cubic SrPb2TeO6 [Fm-3m, no. 225] was studied in PBE, where its average volume per atom equals 15.9 Å³/atom. tetragonal WMoO6 [P4cc, no. 103] (at 7.5 GPa) was studied in PBEsol, where its average volume per atom equals 12.4 Å³/atom.